Simulation summary

[r2SCAN, of the electrons alone, at long wavelengths] lead zirconate (PbZrO3) in R3c, no. 161: optical refractive index = 2.346, n_max − n_min = 0.053; vs lab value: PbZrO3 (Pbam): refractive index 2.16 (at 589 nm, least principal value)
[r2SCAN+rVV10] Ba2Hg in I4/mmm, no. 139: total magnetic moment per atom = 0.00 μB/atom
[DFT (r2SCAN)] BeB2C in R-3m, no. 166: ρ_calc = 2.22 g/cm^3, signed distance to the hull of all other phases (positive above) = 900 meV/atom, E_coh = 5.24 eV atom⁻¹, DOS at the Fermi level = 0.29 per eV per atom
[DFT (r2SCAN)] LaNiP in P-6m2, no. 187: V/N = 19.2 Å³/atom